According to DFT (LDA), a monolayer of NbOI2-structured NbOClBr with its Cl above and its Br below (relaxed from a polar start) (remark: the same calculation in r2SCAN+rVV10 missed its lab check) has a chain-axis polar displacement of the metal ions of 0.041 Å.